r2SCAN predicts that Ta₃W₂CN₄ in P3m1 has a calculated band gap of 0.0 eV.
rev-vdW-DF2 gives SnMo₃S₂Se₆ in P3m1 a calculated band gap of 0.0 eV.
HSE12s predicts that Ti₂Co₂SiGe in Pm (Pm site ordering, fraction of unlike pairs = 42%) has a calculated band gap of 0.0 eV.
PBEsol predicts that La₃RuPb in Pm-3m (keeping the La₃RuSn lattice) has a calculated band gap of 0.0 eV.
PBEsol predicts that YPd₅Al₂ in I4/mmm (at p = 20 GPa) has a calculated band gap of 0.0 eV.
PBEsol gives NaPtTl₂F₆ in I4/mmm a calculated band gap of 0.0 eV.
LDA predicts that Ti₃Ta₇ in C2/m has a calculated band gap of 0.0 eV.
HSE06 gives ZrCu₄Cd in F-43m (keeping the ZrCu₄Zn lattice) a calculated band gap of 0.0 eV.
LDA (VWN) predicts that Pb₂CdS₃ in I4/mmm (+1% (110) biaxial strain) (remark: doubtful: the gap is so narrow that the bands may be crossed or inverted) has a calculated band gap of 0.1 eV.
HSE06 gives CoNiAgAl₃ in I4/mmm (I4/mmm site ordering, fraction of unlike pairs = 80%) a calculated band gap of 0.0 eV.
LC-ωPBE gives FeNO₄ in C2 a calculated band gap of 9.0 eV.
HSE06 predicts that CdMg₇S₆Se₂ in P3m1 has a calculated band gap of 3.4 eV.
r2SCAN predicts that ScTe in P6₃/mmc (+1.5% (10-10) biaxial strain) has a calculated band gap of 0.0 eV.
r2SCAN predicts that AgTaO3 in Pm-3m has a calculated band gap of 2.4 eV.
HSEsol gives Ti₃VS₆Se₂ in P3m1 a calculated band gap of 0.0 eV.
HSE06 predicts that SrCaPd2Al4Si2 in C2 has a calculated band gap of 0.0 eV.
PBEsol0 predicts that C₇H₃F₂As in P2₁/m has a calculated band gap of 3.7 eV.
r2SCAN+D3(BJ) predicts that CH₆N₄O₄ in P2₁/c (at p = 4 GPa) has a calculated band gap of 2.3 eV.
AM05 predicts that In₃Al₂B₂N₇ in I4mm (at p = 3 GPa) has a calculated band gap of 0.0 eV.
HSE06+D3(BJ) predicts that Se in R-3m (at 8 GPa) has a calculated band gap of 0.0 eV. As measured, Se (hexagonal, P3121) at ambient pressure has a band gap of 1.74 eV (300 K, direct).
v2-sregTM gives MnS in I-4m2 a calculated band gap of 1.5 eV.
r2SCAN+D3(BJ) gives WMo₂Se₆ in P-6m2 (+1.5% (0001) biaxial strain) a calculated band gap of 0.8 eV.
LDA gives Ge₄SeS₃ in Pm (Pm site ordering, fraction of unlike pairs = 33%) a calculated band gap of 0.3 eV.
HSE06 predicts that MnFePd₂ in I4/mmm (remark: not the ground state) has a calculated band gap of 0.0 eV.